{"compound": "rhombohedral Ni4Pt3", "space_group": "R3", "method": "r2SCAN with spin–orbit coupling", "orbital moments (spins along c, Pt) [μB]": 0.096}
{"compound": "hexagonal Au2Hg3Sc3", "space_group": "P-62m", "method": "r²SCAN", "field gradient Vzz (Au) [×10²¹ V/m²]": 10.4, "field gradient's asymmetry (Au)": 0.00}
{"compound": "monoclinic Co5Fe2", "space_group": "C2/m", "method": "r2SCAN with spin–orbit coupling", "orbital moments (spins along b, Fe) [μB]": 0.052, "orbital moments (spins along [0.21 0 1], Fe) [μB]": 0.052}
{"compound": "Sn2P2Se6", "space_group": "P21/c", "method": "r2SCAN with spin–orbit coupling", "remark": "The undoped crystal's own electrons and holes change the coefficient by 10 μV/K or more up to 10¹⁸ per cm³ at 900 K, and the second set's often at heavier doping and lower temperature too. Those values hang on the gap, and on giving electrons and holes the same relaxation time. r2SCAN usually makes a gap too narrow. HSE06 gives these bands a gap of 1.67 eV", "undoped Seebeck coefficient (600 K) [μV/K]": -458}
{"compound": "monoclinic FO2", "space_group": "Cm", "method": "r2SCAN+rVV10 shifted to the HSE06 gap", "Abbe number": 18}
{"compound": "hexagonal Co3CrSc2", "space_group": "P63/mmc", "method": "r²SCAN", "Curie Weiss temperature [K]": 629}
{"compound": "monoclinic Ca2La3Pt2", "space_group": "C2/m", "method": "r²SCAN", "field gradient Vzz (Pt) [×10²¹ V/m²]": -15.1, "field gradient's asymmetry (Pt)": 0.02}
{"compound": "Li2B3O4F3", "space_group": "P212121", "system": "at 300 K", "method": "r²SCAN", "lattice thermal conductivity [W/(m K)]": 1.5, "isotopically pure lattice thermal conductivity [W/(m K)]": 1.5, "lattice thermal diffusivity [mm²/s]": 0.66, "heat capacity weighted anharmonic linewidth percent of frequency": 3.6}
{"compound": "cubic Cu3O12Ru4", "space_group": "Im-3", "method": "r²SCAN", "Curie temperature [K]": 216, "mean field temperature [K]": 350, "Curie Weiss temperature [K]": -157, "magnon bandwidth [meV]": 488}
{"compound": "LaSeF (0001) grown on Bi2GeTe4 (0001)", "method": "r2SCAN+rVV10 with HSE06 band edges", "remark": "this method missed its lab check", "conduction offset (film less substrate) [eV]": 0.86}
{"compound": "trigonal AgAsBa6", "space_group": "P-31c", "method": "r²SCAN", "field gradient's asymmetry (Ba)": 0.23, "field gradient Vzz (Ag) [×10²¹ V/m²]": -0.07, "field gradient's asymmetry (Ag)": 0.00}
{"compound": "monoclinic CrLa2O6", "space_group": "C2/c", "system": "at 300 K", "method": "r²SCAN", "frequency below which heat is carried (50%) [cm-1]": 66}
{"compound": "orthorhombic CdCu2Se2SnTe2", "space_group": "Fmm2", "method": "r2SCAN+rVV10", "rms displacement at 298 K (Sn, a) [Å]": 0.113, "rms displacement at 298 K (Sn, b) [Å]": 0.110, "rms displacement at 298 K (Sn, c) [Å]": 0.104, "rms displacement at 298 K (Te, a) [Å]": 0.121, "rms displacement at 298 K (Te, b) [Å]": 0.112, "rms displacement at 298 K (Te, c) [Å]": 0.111}
{"compound": "tetragonal Cd5OS4", "space_group": "I-4m2", "system": "Li_Cd defect, site 4e at 0 0 0.22", "method": "HSE06", "remark": "further charges may be stable", "transition level above valence band (0/-1) [eV]": 0.53, "transition level below conduction band (0/-1) [eV]": 1.21}
{"compound": "CuNbO3", "space_group": "P21/c", "system": "Ho atom occupying a Cu lattice site, at the chemical potential limit most favorable to the defect", "method": "r2SCAN with HSE06 band edges", "remark": "further charges may be stable", "formation energy with Fermi level at valence band top (charge +2) [eV]": -0.62, "formation energy with Fermi level at valence band top (charge +1) [eV]": 1.16}
{"compound": "rhombohedral Ba6N6OOs2", "space_group": "R-3", "method": "r²SCAN", "field gradient Vzz (Os) [×10²¹ V/m²]": 37.8, "field gradient's asymmetry (Os)": 0.09}